Calculated properties

HSE run on ZrAuCuIn (space group F-43m, No. 216) (remark: without LO-TO splitting) finished: ω_max(Γ) = 162 1/cm
HSE run on LaRh2Zn3 (space group P6/mmm, No. 191) (remark: without LO-TO splitting) finished: ω_max(Γ) = 236 1/cm